DFT-r2SCAN gives a neutral Mg antisite on the Zn site (site 1 of 3) in Mg2Zn3O5 (Cm, #8) (30-atom cell) an average outward breathing displacement of the defect's nearest neighbours of -0.017 angstrom and a maximum host-atom displacement of 0.018 angstrom.
DFT-PBEsol gives a neutral O-site vacancy (next to 2 Ge and 1 Hf) in HfTiGe2O8 (Immm, #71) (36-atom cell) an average outward breathing displacement of the defect's nearest neighbours of -0.025 angstrom and a maximum host-atom displacement of 0.689 angstrom.
DFT-PBE predicts that a neutral Te-site vacancy in CsTeSeO6 (Imma, #74) (36-atom cell) has an average outward breathing displacement of the defect's nearest neighbours of 0.123 angstrom and a maximum host-atom displacement of 0.321 angstrom.
DFT-PBEsol gives a neutral Si antisite on the Sn site in SnSiO4 (Cmmm, #65) (24-atom cell) an average outward breathing displacement of the defect's nearest neighbours of -0.165 angstrom and a maximum host-atom displacement of 0.229 angstrom.
DFT-PBEsol predicts that a neutral Fe-site vacancy in MgGeFe4O8 (F-43m, #216) (28-atom cell) has an average outward breathing displacement of the defect's nearest neighbours of 0.194 angstrom and a maximum host-atom displacement of 0.343 angstrom.
DFT-PBEsol gives a neutral O vacancy (site 4 of 5) in Cd2SiMoO7 (Cm) (33-atom cell) an average outward breathing displacement of the defect's nearest neighbours of -0.081 angstrom and a maximum host-atom displacement of 0.219 angstrom.
r2SCAN+D3(BJ) predicts that a neutral Nb antisite on the S site (next to 2 Mo and 1 W) in NbW2MoS8 (Pmm2, #25) (24-atom cell) has an average outward breathing displacement of the defect's nearest neighbours of -0.155 angstrom and a maximum host-atom displacement of 0.239 angstrom.
DFT-PBEsol gives a neutral Ru antisite on the Bi site in BiRuO3 (R3c, #161) (30-atom cell) an average outward breathing displacement of the defect's nearest neighbours of -0.184 angstrom and a maximum host-atom displacement of 0.408 angstrom.
DFT-PBEsol gives a neutral C-site vacancy (site 5 of 10) in GaVC2 (Cm, #8) (40-atom cell) an average outward breathing displacement of the defect's nearest neighbours of -0.045 angstrom and a maximum host-atom displacement of 0.084 angstrom.
DFT-PBEsol gives a neutral Ba-site vacancy in BaTe2 (I4/mcm, #140) (24-atom cell) an average outward breathing displacement of the defect's nearest neighbours of -0.056 angstrom and a maximum host-atom displacement of 0.116 angstrom.
DFT-PBEsol predicts that a neutral Zn-on-Pt antisite in Pt2AgZn (Pmmm) (under +1% of biaxial strain in the (100) plane ({100} on the underlying tetragonal axes), 32-atom cell) has an average outward breathing displacement of the defect's nearest neighbours of -0.018 angstrom and a maximum host-atom displacement of 0.264 angstrom.
DFT-PBEsol predicts that a neutral Si vacancy in ZrBeSi (P63/mmc) (24-atom cell) has an average outward breathing displacement of the defect's nearest neighbours of -0.113 angstrom and a maximum host-atom displacement of 0.113 angstrom.
DFT-PBE gives a neutral Ge vacancy (site 2 of 2) in HfZrGe2O8 (I-4) (24-atom cell) an average outward breathing displacement of the defect's nearest neighbours of 0.244 angstrom and a maximum host-atom displacement of 0.250 angstrom.
DFT-PBEsol predicts that a neutral O-site vacancy (site 2 of 4) in orthorhombic LaTaO4 (24-atom cell) has an average outward breathing displacement of the defect's nearest neighbours of -0.054 angstrom and a maximum host-atom displacement of 0.111 angstrom.
PBE+D3(BJ) predicts that a neutral Se-site vacancy (site 2 of 3) in Pt2SSe3 (P3m1, #156) (24-atom cell) has an average outward breathing displacement of the defect's nearest neighbours of -0.002 angstrom and a maximum host-atom displacement of 0.055 angstrom.
DFT-PBEsol predicts that a neutral Zn-site vacancy (site 3 of 5) in CdZn5O6 (P3m1, #156) (48-atom cell) has an average outward breathing displacement of the defect's nearest neighbours of 0.158 angstrom and a maximum host-atom displacement of 0.185 angstrom.